DFT (PBE) predicts that Na₂Ba₆BiSbO₁₂ (R3̄) has a calculated density of 5.993 g/cm3, a mean distance to the closest neighbouring atom of 2.290 Å, a lattice parameter a of 10.46 Å, a unit cell dimension c of 12.22 Å and an average distance from the Ba site to its 8 nearest neighbors of 2.852 Å.
DFT-LDA gives a two-dimensional (2D) nanosheet of As₂Se₃ (+2.4% uniaxial strain along the shortest lattice vector) a conduction band minimum below the vacuum level of 4.83 eV.
PBEsol+U predicts that Pb2SnTiO6 (Imm2) has a cell volume per atom of 13.2 A^3/atom.
DFT-LDA predicts that SnZn3Te4 (P4/mmm) (at 2 GPa) has a cell volume per atom of 23.6 A^3/atom.
PBE+D3(BJ) gives TaWSe₂S₂ (P3m1) a formation energy from the elements of -0.85 eV atom⁻¹.
DFT (PBE) predicts that In₂PSb (R3̄m) has a formation energy from the elements of 0.02 eV atom⁻¹.
DFT (PBE) gives Sc2AlGa3As6 (Cm) (at 1.5 GPa) a lattice parameter a of 11.98 Å, a unit-cell parameter b of 5.302 Å, a unit cell dimension c of 7.855 Å, a calculated density of 5.282 g/cm3, a mean distance to the closest neighbouring atom of 2.545 Å and an average distance from the As site to its 5 nearest neighbors of 2.668 Å.
DFT (PBEsol) predicts that In₂AlAsSb₂ (P3m1) has a formation energy from the elements of -0.10 eV atom⁻¹.
HSE06 hybrid DFT predicts that the zirconium hafnium titanium oxide Zr₂HfTiO₈ (P1) has a computed direct gap E_g,dir of 4.629 eV.
DFT (PBE) predicts that CoCuSn₂ intermetallic (P6̄m2) (ε_[112̄0] = -3%, uniaxial) has a cell volume per atom of 18.1 A^3/atom.
rev-vdW-DF2 gives Li₂HCl (R3̄m) a cell volume per atom of 13.2 A^3/atom.
DFT (PBE) predicts that the hafnium zirconium titanium nitride HfZrTiN₃ (P3m1) has a formation energy from the elements of -1.69 eV atom⁻¹.